DFT results

According to hybrid DFT (HSE06), substitutional Na on the Si site (Na$_\text{Si}$) in zinc blende Ge$_{0.5}$Si$_{0.5}$ has a nearest-neighbor Na-Ge distance (charge state -3) of 2.65 Å and a displacement of Na from the lattice site in charge state -3 of 1.16 Å.